PET-OMat-S (machine-learned potential) run on InGa3PNAs2 in Pm, no. 6, 2/2 SL finished: volume = 21 Å³/atom
DFT (r2SCAN) run on Ti2RuIr in Fm-3m, no. 225 finished: volume = 15 Å³/atom
DFT (r2SCAN) run on Pt3PdCoNiSi6 in Pm, no. 6 finished: volume = 13 Å³/atom
DFT-PBEsol run on CaYSe2 in P4/mmm, no. 123 finished: volume = 24 Å³/atom
DFT (r2SCAN) run on Ni3Cd in P6_3/mmc, no. 194 finished: volume = 13 Å³/atom
DFT-PBEsol run on ZnSnTe2 in P-3m1, 3 + 3 superlattice finished: volume = 27 Å³/atom
MEAM (force field) run on Mn3Co in P-6m2, no. 187 finished: volume = 12 Å³/atom
hybrid DFT (HSE06) run on AgLaPdPtAl2 in P2/m, no. 10, 1/1 SL finished: volume = 19 Å³/atom